When the (1 0 0) surface of Ca₂Nb₂O₇ (Fd3̄m) is calculated with r²SCAN, the surface energy γ is 1.40 J m-2. We ran r²SCAN on the (110) surface of RhPt4Ga2 (Ibam) (remark: on (110), O next to Ga and Pt, H to Pt) and found that its final-state energy for H₂O dissociation onto adjacent sites (r2SCAN) is -0.62 eV. When the (0 0 1) surface of BaZr₂Ru₃PtAl₂ (P4/nmm) is calculated with r²SCAN, the surface energy γ is 0.19 J m-2. When tetragonal Cr₂B is calculated with r²SCAN, the elongation of the equilibrium morphology is 1, the ECS flatness is 1.02, the ⟨γ⟩_Wulff is 3.70 J m-2, the E_form (5 nm NP) is 0.048 eV per atom and the sphericity of the equilibrium crystal shape is 0.97. When the (1 0 0) surface of BaSr₃(O₂)₄ (Cmmm) is calculated with r²SCAN+rVV10 (remark: from the mean of two faces 0.4 eV apart; the crystal distorts in a learned potential), the ionization energy (IE) calculated with a semilocal XC functional is 4.95 eV and the electron affinity (semilocal DFT) is 1.83 eV. When CsPaO₃ (Pm3̄m) is calculated with GGA-PBEsol, the rigidity modulus is 71 GPa and the elastic modulus is 182 GPa. We ran r²SCAN on the (1 0 0) surface of Rh₂HfGa (I4/mmm) and found that its E_vac − EF is 4.25 eV. When Hg₂Cd₃SeS₄ (I4̄m2) is calculated with r²SCAN+rVV10, the theoretical band gap Eg is 0.49 eV. We ran r²SCAN, without spin-orbit coupling, over all directions on LiMgZnAlS₄ (I4̄) and found that its me* is 0.41 m_e. We ran r²SCAN+rVV10 on Rb₂NaInAs₂ (Ibam) and found that its crystal density is 4.15 g/cm³, its formation energy with respect to competing phases is -69 meV per atom and its crystal binding energy relative to isolated atoms is 2.58 eV per atom. We ran DD-r²SCANH with spin-orbit coupling on Li2CeCl6 (P42/mnm) and found that its Eg^dir − Eg (DD-r2SCANH) is 0.01 eV. When the (1 1 0) surface of LuHf₂Pt₃Sn₂Bi (I4̄m2) is calculated with r²SCAN, the E_vac − EF is 3.84 eV. We ran GGA-PBEsol on ε-MoO₃ and found that its theoretical band gap Eg is 1.71 eV. When MoO3 (Pnma) is measured, the band gap is 2.9 eV (direct). We ran the study of a defect (r²SCAN, against HSE06's band edges, with one trapped carrier's self-interaction removed) on Li on Zn's site in ZnInS2Cl (I-4) and found that its defect formation energy (DFE) with EF at the center of the band gap, under defect-favoring growth conditions is 0.55 eV. When Cu₂ZnIn₂S₅ (Cm) is calculated with HSE, the total magnetic moment per atom is 0.00 μ_B/atom. We ran r²SCANh on Mg₅Ti₂Nb₂C₃O₆ (P3̄m1) and found that its crystal density is 4.97 g/cm³ and its formation energy with respect to competing phases is 45 meV per atom. When Rb₂CuNbTe₄ (Fddd) is calculated with r²SCAN+rVV10, the heat of formation is -0.77 eV per atom. When Sn(SO₄)₂ (P2₁/c) (face: (0 1 1)) is calculated with a search for surface states (r²SCAN), the theoretical total in-gap energy width of surface states is 2.10 eV, the theoretical in-gap extent of occupied surface states above the bulk VBM is 1.72 eV and the theoretical extent of unoccupied surface states into the band gap is 0.37 eV. We ran r²SCAN on Mn₄Pt₁₂B (Im3̄m) and found that its site magnetic moment (max.) is 4.19 μ_B, its magnetization is 0.89 T, its abs((N_↑ − N_↓)/(N_↑ + N_↓)) at EF is 1 % and its energy change from FM to the most stable non-FM ordering is 42 meV per magnetic atom. We ran r²SCAN on Sn₉Sb₆OSe₂ (P1) and found that its rigidity modulus is 12 GPa and its elastic modulus is 32 GPa. When the (101) surface of FeGeSi30 (P1) (no spin) is calculated with r²SCAN (remark: may be polar), the surface energy γ is 1.49 J m-2. We ran r²SCAN on the (1 1 2) surface of Ti₂GaAl₄Ge (C2/m) and found that its surface energy γ is 1.44 J m-2. We ran r²SCAN+rVV10 on zircon-type YVO₄ and found that its crystal density is 4.28 g/cm³, its formation energy with respect to competing phases is -194 meV per atom and its crystal binding energy relative to isolated atoms is 6.78 eV per atom. Experiment gives YVO4 (I41/amd) a density of 4.23 g/cm³ (single crystal, 300 K). When BaGeSi₅N₈ (Cm) is calculated with HSE, the total magnetic moment per atom is 0.00 μ_B/atom.